[WC] ordered Ge0.25Si0.75 (#1): calculated max. energy gap near EF = 0.406 eV, calculated gap between the highest occupied and lowest unoccupied levels = 0.406 eV
[rigid-ion Morse (force field)] ordered Mg0.25Zn0.75O (#166), (11-20) face, t_film = 6.1 Å: surface energy per unit area = 1.94 J/m²